Computed values

Q: What does ωB97M-V/SMD//B3LYP-D4 give for the aqueous cleavage of the Si-O bond of C6H18O3Si3 (SMILES C[Si]1(C)O[Si](C)(C)[O:2][Si:1](C)(C)O1, between its mapped atoms) by water (3 further explicit waters, in pure water, an alternative to the lowest path found, associative path) (remark: this method missed its lab check)?
A: The Gibbs energy barrier at 25 °C (largest rise from the reactants or any minimum reached first) is 149.3 kJ/mol.

Q: What does r2SCAN-D4/SMD//B3LYP-D4 give for the cleavage of the Ge–Si bond by aqueous HF2⁻ in the GeH(OH)2-SiH3 cluster model of SiGe (3 further explicit waters, etchant at 1 mol/L, direct path with no adduct) (remark: this method missed its lab check; ωB97M-V's barriers for Ge and SiGe are far above those from measured etch rates)?
A: The Gibbs energy barrier at 25 °C (largest rise from the reactants or any minimum reached first) is 134.1 kJ/mol and the log10 of the Eyring rate per bond in s⁻¹ (25 °C, 1 mol/L of etchant) is -10.7.